At the scalar-relativistic LDA level, a neutral Ge atom interacting with a neutral Tl atom in vacuum (pair energy minus the sum of the isolated-atom energies, lowest state found) (remark: not checked against measurements; lacks spin-orbit coupling, which matters here) shows an interaction energy at a separation of 1.8 Å of 3.627 eV, an interaction energy at a separation of 2 Å of -0.018 eV, an interaction energy at a separation of 2.2 Å of -1.685 eV and an interaction energy at a separation of 2.4 Å of -2.465 eV.
At the PBE0-D3(BJ) level, the gas-phase reaction Hf(OMe)4(thf) → Hf(OMe)4 + THF (thf: tetrahydrofuran) (remark: not checked against measurements) shows a ΔH_diss(298 K) of the bond of 45.7 kJ mol⁻¹ and a reaction entropy at 298 K and 1 bar of 166 J/(mol K).
At the PBE0-D3(BJ)//ωB97X-D3(BJ) level, the gas-phase dissociative ionization e⁻ + HfCp(NH2)3 → Hf(NH2)3⁺ + Cp + 2 e⁻ (remark: not checked against measurements) shows an Eth (thermochemical, 0 K) of 9.99 eV.
According to r2SCAN+rVV10, atomic Cl adsorbed on aminated monoclinic HfO2(001), with 3.8 bridging NH2 and 3.8 bridging OH per nm² (areal density of adsorbates: 0.95 nm⁻²) (remark: the surface is metastable, as it has a lower form) has a net charge of the adsorbed species by Bader partitioning of -0.57 e, a vacuum-level change caused by the adsorbate of 0.45 eV and an absolute Hirshfeld spin moment of the adsorbate of 0.26 μB.
At the r2SCAN+rVV10 level, the reaction O-H* + SiH2I2 → O-SiHI2* + H2 (first ligand exchange) on a-SiO₂ at a surface coverage of 4.1 OH/nm² (1.45 nm² surface cell) (remark: one patch of a glass that a learned potential made) shows a pre-reaction HOMO level of the slab relative to E_vac of -8.14 eV, a lowest unoccupied eigenvalue of the slab prior to the step (E_vac = 0) of -1.94 eV and a change in outward electric dipole moment per cell on forming the activated complex from the unreacted surface of -0.29 e Å.
According to r2SCAN + SOC, HfAs2 (space group Pnma) (r2SCAN structure, axes b < a < c) has an areal ballistic conductance for transport normal to the (001) plane of 0.0470 ×10¹⁵ S/m², an areal ballistic conductance for transport normal to the (100) plane of 0.0920 ×10¹⁵ S/m², an areal ballistic conductance for transport normal to the (010) plane of 0.0674 ×10¹⁵ S/m², an areal ballistic conductance for transport normal to the (110) plane of 0.0764 ×10¹⁵ S/m², an areal ballistic conductance for transport normal to the (101) plane of 0.0809 ×10¹⁵ S/m² and an areal ballistic conductance for transport normal to the (011) plane of 0.0660 ×10¹⁵ S/m².
At the HSE06 level, wurtzite AlN with B on 8.33% of the cation sites, with the dopants confined to every second basal plane (stress-free, Al44B4N48 cell, single domain) (remark: the same calculation in r2SCAN+rVV10 missed its lab check) shows a 33 component of the piezoelectric strain tensor d of 4.9 pm/V, a 31 component of the piezoelectric strain tensor d of -2.0 pm/V, a 15 component of the piezoelectric strain tensor d of -1.8 pm/V and an effective piezoelectric coefficient d33,f of a clamped film along c of 3.78 pm/V.
At the r2SCAN+rVV10 with PBEsol's Born charges and ε∞ level, perovskite CaTiO3 with 1 Ga for Ti and 1 F for O in 8 formula units (lowest arrangement found, stress-free, space group P1, pseudocubic axes a ≤ b ≤ c, single domain at 0 K and fixed strain) (remark: this method missed its lab check; functionals disagree on how polar it is; the cell is polar, so this may be a frozen ferroelectric's response; r2SCAN+rVV10 overestimates undoped CaTiO3's permittivity) shows a secant permittivity along b between ±1 MV/cm of 126, a field-induced polarization at 1 MV/cm along the b axis, for the stiffer field polarity of 9.35 μC/cm², a b-axis energy storage density (ESD) at 1 MV/cm in the stiffer sense of 3.99 J/cm³, a change in polarization on applying 1 MV/cm along the softer of the ±b directions of 12.81 μC/cm² and a stored energy density at 1 MV/cm along the b axis for the softer field polarity of 5.24 J/cm³.
At the r2SCAN level, GaAs (space group F-43m) (in shear on (001) along [100], other stresses relaxed) (remark: this method missed its lab check) shows an ideal shear strength (ISS) taken as the first peak in true stress of 12.7 GPa and a theoretical shear strength normalised by the shear modulus of 0.214.
According to PBEsol, antipolar orthorhombic (Pbca) Hf0.5Zr0.5O2 with Ga on 3.12% of the cation sites, Sc on 3.12% of the cation sites and compensating vacancies on 1.56% of the O sites (stress-free, one quasi-random Hf15Zr15GaScO63 cell) (remark: not checked against measurements) has an E − E_Pca2_1 of -10.6 meV per formula unit.
According to r2SCAN, a substitutional P impurity at the O site (P_O) in cubic Sc₂O₃ has a phosphorus Bader net charge at a total defect charge of +5 of 2.33 e, a phosphorus Bader net charge at a total defect charge of +3 of 0.95 e, a phosphorus Bader net charge at a total defect charge of +1 of -0.42 e and a phosphorus Bader net charge at a total defect charge of -1 of -1.50 e.
According to LAK on r2SCAN geometries, an O atom (bonded to 3 In and 1 Zn; 2.58 Å from the defect) at an O vacancy holding one H (charge +1; as H on metal; the missing O was bonded to 1 In, 1 Ga and 1 Zn; nearest metals Zn at 1.8 Å, Ga at 2.0 Å, In at 2.7 Å, Zn at 3.3 Å and Zn at 3.4 Å) in amorphous indium gallium zinc oxide with an atomic ratio of In:Ga:Zn = 5:1:6 (remark: such values missed their lab check; a learned potential made the glass) has an oxygen-17 quadrupolar coupling C_Q of -1.25 MHz.